First-principles data

Formula; Symmetry; Case; Method; Total spin population on the O atoms [electrons]; Total spin population on the Pt atoms [electrons]; Total spin population on the Si atoms [electrons]
α-quartz silicon dioxide; P3_221; platinum interstitial (Pt_i), charge +1, spin 1/2, about C2 symmetry; r²SCAN on HSE06 geometries; 0.23; 0.76; 0.00